Simulation summary

Formula & Symmetry & Case & Theory & Remark & Result \\
\hline
Sr2Ag2SeTeF2 & P4mm & K substituting for Sr (site 1 of 2), 1 in 8 & GGA-PBEsol & - & calculated widest gap near the Fermi level 1.123 eV; calculated gap between filled and empty levels 0.000 eV \\
4H hexagonal perovskite BaCrO3 & - & - & HSE & not the ground state & spin polarisation near the Fermi level 99.82 %; largest spin moment on one atom 1.809 μB \\
MnAu5Ni6 & Pmm2 & - & BEEF-vdW & doubtful: it includes the strain energy of another functional's geometry & energy of formation 0.16 eV/atom \\
AlAs2S8Sc & P-4 & - & evGW0@r2SCAN & - & calculated band gap 3.44 eV \\